{"formula": "orthorhombic GaMg2PN4", "sg": "Pmn21, No. 31", "case": "S-on-N substitution (site 3 of 3), substitution level 1/16", "xc": "MACE-MPA-0 (machine-learned potential)", "substitution energy [eV]": 1.33}
{"formula": "Ti6Rh7Al16", "sg": "Fm-3m", "case": "Nb substituting for Ti, 1 in 6", "xc": "r2SCAN-L", "substitution energy [eV]": -0.06}
{"formula": "tetradymite-type Bi2Te2Se", "case": "Br-on-Te substitution, substitution level 1/14", "xc": "rVV10", "substitution energy [eV]": -0.52}
{"formula": "wolframite-type gallium tantalate", "case": "C-on-O substitution (next to 2 Ga and 1 Ta), substitution level 1/16", "xc": "DFT-PBEsol", "substitution energy [eV]": 7.59}
{"formula": "L10 VIr", "sg": "P4/mmm", "case": "As substituting for Ir, 1 in 16", "xc": "DFT (LDA)", "remark": "doubtful: it includes the strain energy of another functional's geometry", "substitution energy [eV]": 0.28}
{"formula": "CdZn7Te8", "sg": "Cm", "case": "Al substituting for Zn (site 6 of 7), 1 in 21", "xc": "DFT-PBEsol", "remark": "doubtful", "substitution energy [eV]": 1.07}
{"formula": "Mg2InBi", "sg": "P4/mmm", "case": "As substituting for Bi, 1 in 8", "xc": "PET-MAD-S 1.6 (machine-learned potential)", "substitution energy [eV]": -0.16}
{"formula": "cubic InCuCoNb", "sg": "F-43m, No. 216", "case": "Ru-on-Co substitution, substitution level 1/8", "xc": "DFT-HSE06", "remark": "doubtful: it includes the strain energy of another functional's geometry", "substitution energy [eV]": -0.75}
{"formula": "Sr3Au2In7", "sg": "C2/m", "case": "Ga substituting for In (7-fold site), 1 in 21", "xc": "DFT-PBEsol", "substitution energy [eV]": -0.01}
{"formula": "orthorhombic Co2YGe2", "sg": "Cmme, No. 67", "case": "Pd-on-Co substitution (5-fold site), substitution level 1/12", "xc": "MACE-MPA-0 (machine-learned potential)", "substitution energy [eV]": -0.51}
{"formula": "NiAs-type AlAs", "sg": "P63/mmc", "case": "Be substituting for Al, 1 in 18", "xc": "DFT-r2SCAN", "substitution energy [eV]": 1.26}
{"formula": "hexagonal RhMn3Nb2", "sg": "P63/mmc, No. 194", "case": "Ru-on-Rh substitution, substitution level 1/6", "xc": "DFT-r2SCAN", "substitution energy [eV]": 0.35}